rev-vdW-DF2 run on CH2CO adsorbed on the Mo (321) facet (remark: this method missed its lab check on binding energies) finished: harmonic free energy of adsorption at 10 Pa (200 °C) = -1.67 eV, harmonic free energy of adsorption at 10 Pa (300 °C) = -1.39 eV, harmonic free energy of adsorption at 10 Pa (400 °C) = -1.11 eV
optB88-vdW//rev-vdW-DF2 run on SiCl4 adsorbed on the Ru (0001) facet (remark: the same calculation in rev-vdW-DF2 missed its lab check on binding energies) finished: harmonic free energy of adsorption at 10 Pa (200 °C) = 0.56 eV, harmonic free energy of adsorption at 10 Pa (300 °C) = 0.79 eV, harmonic free energy of adsorption at 10 Pa (400 °C) = 1.02 eV
RPBE//rev-vdW-DF2 run on MoOBr2 on tetragonal MoSi2(112) with Si termination (remark: the same calculation in rev-vdW-DF2 missed its lab check on binding energies; some starts fell apart, so it may be short-lived) finished: harmonic free energy of adsorption at 10 Pa (200 °C) = -1.21 eV, harmonic free energy of adsorption at 10 Pa (300 °C) = -0.90 eV, harmonic free energy of adsorption at 10 Pa (400 °C) = -0.60 eV